First-principles data

the gas-phase abstraction Ir(MeCp)(cod) + CH3 → Ir(cyclo[C(CH2)CHCHCHCH])(cod) + CH4 (cod: 1,5-cyclooctadiene) was studied in ωB97X-D3(BJ), where its internuclear separation of the reacting C–H bond in the first reactant equals 1.10 Å, its Mayer bond order of the reacting C-H bond in the first reactant equals 0.96, its net charge on the Ir atom in reactant 1 by Hirshfeld partitioning equals 0.19 e and its net atomic charge on the first reactant's reaction-site C from Hirshfeld population analysis equals -0.11 e.
Within ωB97X-D3(BJ), the transition state for the gas-phase abstraction reaction SiH(CH₃)₃ + OH → SiH(CH₂)(CH₃)₂ + H₂O (on the doublet surface) is found to have a distance between the C and H atoms of the bond being broken of 1.19 Å, a Mayer bond order of the scissile carbon–hydrogen bond of 0.70, a forming O–H bond length of 1.37 Å and a Mayer bond order of the incipient O···H bond of 0.35.
Within ωB97X-D3(BJ), the transition state of the gas-phase abstraction Ir(acac)(cod) + H → Ir(CH3C(O)CHC(CH2)O)(cod) + H2 (doublet path; acac: acetylacetonate, cod: 1,5-cyclooctadiene) is found to have a distance between the C and H atoms of the bond being broken of 1.32 Å, a Mayer bond order of the scissile carbon–hydrogen bond of 0.51, a forming-bond distance r(H–H) of 0.97 Å and a forming H···H Mayer bond order of 0.48.
the product complex of the gas-phase abstraction Ir(MeCp)(chd) + O → Ir(cyclo[C(CH2)CHCHCHCH])(chd) + OH (triplet; chd: 1,3-cyclohexadiene) was studied in ωB97X-D3(BJ), where its r(C–H) of the scissile bond equals 4.37 Å, its Mayer bond index of the C-H bond that the reaction cleaves equals 0.00, its d(O–H) for the bond formed by the reaction equals 0.96 Å and its O–H Mayer BO (bond made in the reaction) equals 0.96.
the gas-phase abstraction Ru(dmbd)(CO)3 + OH → Ru(CH3C(CH2)C(CH2)CH2)(CO)3 + H2O (dmbd: 2,3-dimethylbutadiene) was studied in ωB97X-D3(BJ), where its internuclear separation of the reacting C–H bond in the first reactant equals 1.10 Å, its Mayer bond order of the reacting C-H bond in the first reactant equals 0.96, its net charge on the Ru atom in reactant 1 by Hirshfeld partitioning equals 0.29 e and its net atomic charge on the first reactant's reaction-site C from Hirshfeld population analysis equals -0.11 e.
the transition state of the gas-phase abstraction Ta((CH3)3CN)(N(CH3)2)3 + H → Ta((CH3)3CN)(CH3NCH2)(N(CH3)2)2 + H2 (on the doublet surface) was studied in ωB97X-D3(BJ), where its distance between the C and H atoms of the bond being broken equals 1.26 Å, its Mayer bond order of the scissile carbon–hydrogen bond equals 0.62, its forming-bond distance r(H–H) equals 1.07 Å and its forming H···H Mayer bond order equals 0.34.
gaseous CH2FI⁺ (doublet, cation of: fluoroiodomethane) was studied in ωB97X-D3(BJ), where its center-to-ligand C-H separation equals 1.094 Å, its C–F distance equals 1.320 Å, its C–I distance equals 2.197 Å, its fluorine–carbon–hydrogen angle equals 113 °, its fluorine–carbon–iodine angle equals 110 ° and its H–C–H valence angle equals 114 °.
Within ωB97X-D3(BJ), the gas-phase abstraction Nb((CH3)3CN)(N(CH3)2)3 + H → Nb((CH3)3CN)(CH3NCH2)(N(CH3)2)2 + H2 is found to have an internuclear separation of the reacting C–H bond in the first reactant of 1.11 Å, a Mayer bond order of the reacting C-H bond in the first reactant of 0.95, a net charge on the Nb atom in reactant 1 by Hirshfeld partitioning of 0.78 e and a net atomic charge on the first reactant's reaction-site C from Hirshfeld population analysis of -0.07 e.